First-principles data

monoclinic Nb3WMo6 in P21/m, No. 11, (113) slab; r2SCAN; workfunction: 4.52 eV
orthorhombic Hf3ZnO in Cmcm, No. 63, (150) slab; r2SCAN+rVV10; workfunction: 3.82 eV
trigonal Sb3TeSe2 in P-3m1, No. 164, (0001) slab; r2SCAN+D4; workfunction: 4.41 eV
Ti6C5 in C2/m, (131) surface; LDA; workfunction: 4.29 eV
Mg2OsCu3 in R-3m, (11-26) surface; r2SCAN; workfunction: 4.08 eV
monoclinic U2CoGe2 in C2/m, No. 12, (11-2) slab; r2SCAN; workfunction: 3.80 eV
orthorhombic GdMg2Ru in Cmcm, No. 63, (010) slab; r2SCAN; workfunction: 2.84 eV
tetragonal LiSn4Se5 in I4/m, No. 87, (001) slab; r2SCAN+rVV10; workfunction: 4.58 eV
orthorhombic Hf3SiN in Cmcm, No. 63, (130) slab; r2SCAN; workfunction: 3.91 eV
monoclinic Pd7In5 in C2/m, No. 12, (101) slab; r2SCAN; workfunction: 4.37 eV
ThPdGa5 in P4/mmm, (113) surface; r2SCAN; workfunction: 4.14 eV
SrRh3Zn2 in P6/mmm, (11-21) surface; r2SCAN+rVV10; workfunction: 4.02 eV
ZrOs in Pm-3m, (210) surface; r2SCAN; workfunction: 3.84 eV
trigonal KCu4S4 in P-3m1, No. 164, (10-11) slab; r2SCAN; workfunction: 3.08 eV
orthorhombic Pu2Al3Si4 in Cmce, No. 64, (021) slab; r2SCAN; workfunction: 3.65 eV
B2 IrAl, (210) slab; r2SCAN+rVV10; workfunction: 4.66 eV
hexagonal HfTiAl in P63/mmc, No. 194, (11-20) slab; r2SCAN; workfunction: 4.41 eV
rhombohedral Bi2AsTe in R-3m, No. 166, (10-17) slab; r2SCAN+rVV10; workfunction: 4.07 eV
tetragonal Y2MgGe2 in P4/mbm, No. 127, (301) slab; PBEsol; workfunction: 3.65 eV
orthorhombic NiHfTe2 in Cmce, No. 64, (010) slab, spin-unpolarized; r2SCAN+rVV10; workfunction: 4.74 eV
hexagonal V2GaC in P63/mmc, No. 194, (10-10) slab; r2SCAN; workfunction: 4.31 eV
tetragonal Pt15AlSn4 in P4/mmm, No. 123, (115) slab; r2SCAN; workfunction: 5.17 eV
orthorhombic Y3Cu11 in Immm, No. 71, (031) slab; r2SCAN; workfunction: 3.56 eV
tetragonal YCo9Si4 in I4/mcm, No. 140, (001) slab; r2SCAN; workfunction: 3.74 eV